| Formula | Symmetry | Method | Electron DOS effective mass [m0] | Electron effective density of states (Nc) at 300 K [cm⁻³] | Energy of the next same-spin conduction band above the lowest conduction band [eV] | Absolute energy difference between the majority- and minority-spin conduction band edges [eV] | Density of states effective mass of holes [m0] | Valence band effective density of states Nv at 300 K [cm⁻³] |
|---|---|---|---|---|---|---|---|---|
| C22H30MnN12O8 | P-1, No. 2 | r2SCAN+rVV10 | 11 | 8.6e+20 | 0.00 | 0.01 | 11 | 8.6e+20 |